DFT results

Within PBE, YAlIn2N4 [Cmmm] is found to have a V/N of 12 Å³ per atom. tetragonal Rb2SnBr2Cl4 [I4/mmm] was studied in PBEsol, where its V/N equals 30 Å³ per atom. trigonal SnSSe [P3m1] was studied in LDA, where its V/N equals 23 Å³ per atom. Y2InAlO6 [R3] was studied in MACE-MPA-0 (machine-learned potential), where its V/N equals 13 Å³ per atom.